Simulation summary

Formula, Space group, Theory, S-wave velocity of the polycrystalline material [km s⁻¹], θD^el [K]
tetragonal IrRuO4, No. 109, HSE06, 3.517, 539.3
Ta2Nb2Ir5, Immm, MACE-MPA-0 (machine-learned potential), 2.474, 328.4
monoclinic Zn3Y6Si2Ge, No. 12, r²SCAN, 2.565, 303.9
monoclinic Li2MgSiSe3S, No. 8, PET-OMat-S (machine-learned potential), 2.398, 280.5
Ge4C, C2/m, r²SCAN, 3.639, 456.0
Ag4Ge2S4TeSe, Cm, PET-OMat-S (machine-learned potential), 1.679, 192.5
monoclinic WMoSr2O6, No. 12, PET-OMat-S (machine-learned potential), 2.501, 351.5
tetragonal AlRhIrW, No. 139, PET-MAD-S 1.6 (machine-learned potential), 3.091, 422.2
MnFe2CoNi2, P4mm, PBEsol, 3.722, 563.4
monoclinic Pd3Ti2ZrGeSi2, No. 8, SevenNet-l3i5 (machine-learned potential), 2.301, 295.7
cubic Sn4In4Au3Ag, No. 215, MACE-MPA-0 (machine-learned potential), 1.325, 151.1
trigonal CoRh5, No. 164, PBEsol, 3.660, 513.8
orthorhombic AlMg3Co6Si2, No. 71, SevenNet-l3i5 (machine-learned potential), 2.788, 409.6
TiTaNbMo6, P312, SevenNet-0 (machine-learned potential), 1.989, 264.1
MgZnHg2SeTe3, Pmm2, GAM, 1.573, 160.8
RbNaPb2SbAs, Cm, PET-MAD-S 1.6 (machine-learned potential), 1.508, 153.6
orthorhombic Cr2InSc3O12, No. 38, PET-MAD-S 1.6 (machine-learned potential), 3.575, 525.9
tetragonal Bi3Hf4Sc4As, No. 107, PET-OMAD-S (machine-learned potential), 1.783, 211.3
Mg2Cd2S3Se, Pmmm, LDA, 3.065, 380.1
orthorhombic Hf2AgLiSc2Se8, No. 44, PET-MAD-S 1.6 (machine-learned potential), 1.879, 215.8
tetragonal SnY4SiS2, No. 119, PET-OMAD-S (machine-learned potential), 2.936, 338.6
monoclinic GaAlCa2As2O2, No. 8, MACE-MPA-0+D3(BJ) (machine-learned potential), 3.061, 384.5
tetragonal Ga5InFe2Sc8, No. 139, PET-OMat-S (machine-learned potential), 2.883, 361.5
tetragonal In8Au4TiZr3, No. 139, SevenNet-0 (machine-learned potential), 1.162, 142.4
monoclinic Sr5N2S2, No. 12, r²SCAN, 2.601, 294.5
monoclinic GaCu2BSeS3, No. 9, PET-MAD-S 1.6 (machine-learned potential), 2.898, 374.0
Pb6STe2Se3, C2/m, MACE-MPA-0 (machine-learned potential), 1.663, 174.8
triclinic Zn3Mg2S3O2, No. 1, MACE-MPA-0+D3(BJ) (machine-learned potential), 2.699, 354.8
tetragonal Pt3Co2, No. 139, PBEsol, 2.641, 369.8
LiCdInTeSe2, P1, MACE-MPA-0 (machine-learned potential), 1.690, 180.9
tetragonal Co5MnTi4, No. 123, r²SCAN, 3.648, 512.5
orthorhombic AlCuZn2Ca2, No. 63, PBEsol, 2.880, 358.1